{"compound": "bixbyite In2O3", "space_group": "Ia-3", "system": "nitrogen dopant on an oxygen site next to a titanium dopant on an indium site (N_O–Ti_In), charge +1, spin 1/2, on the In site with 6 O at a mean 2.19 Å, about C1 symmetry, nucleus: Ti with 5 O at 1.90 to 2.19 Å and 1 N at 2.02 Å, part of the defect, 2.02 Å from the atom with the most spin", "method": "HSE06", "remark": "transition-metal guests' couplings missed their lab check; this charge is never the stable one", "⁴⁷Ti isotropic hyperfine coupling constant [MHz]": 5.21, "⁴⁷Ti anisotropic hyperfine coupling b (A∥ = a + 2b) [MHz]": 0.13}
{"compound": "rutile TiO2", "space_group": "P4_2/mnm", "system": "palladium dopant on a titanium site (Pd_Ti), charge -2, spin 1, about D2h symmetry, nucleus: Ti with 6 O at 1.86 to 2.03 Å, 3.53 Å from the atom with the most spin, mean of 4 alike", "method": "DD-PBE0 on HSE06 geometries", "remark": "hardly checked against measurements for such a metal; much of the isotropic part may be the PAW potential's error; the orbital term is left out, and may be large", "⁴⁷Ti isotropic hyperfine coupling constant [MHz]": 0.55}
{"compound": "monoclinic ZrO2", "space_group": "P2_1/c", "system": "titanium dopant on a zirconium site (Ti_Zr), charge -1, spin 1/2, about C1 symmetry, nucleus: Ti with 7 O at 2.03 to 2.34 Å, part of the defect and with the most spin", "method": "HSE06", "remark": "transition-metal guests' couplings missed their lab check; much of the isotropic part may be the PAW potential's error; the orbital term is left out, and may be large", "⁴⁷Ti isotropic hyperfine coupling constant [MHz]": 43.3}
{"compound": "ordered Hf0.5Zr0.5O2", "space_group": "Pc", "system": "lanthanum dopant on a hafnium site next to a titanium dopant on a hafnium site (La_Hf–Ti_Hf), polar orthorhombic phase, Hf and Zr in alternate (001) planes, charge 0, spin 1/2, about C1 symmetry, nucleus: Ti with 7 O at 1.86 to 2.40 Å, part of the defect, 2.16 Å from the atom with the most spin", "method": "r2SCAN on HSE06 geometries", "remark": "transition-metal guests' couplings missed their lab check; a lower, rearranged state exists; much of the isotropic part may be the PAW potential's error; the orbital term is left out, and may be large; in a test radical the isotropic part was over 25% off the all-electron value", "⁴⁷Ti isotropic hyperfine coupling constant [MHz]": 5.36}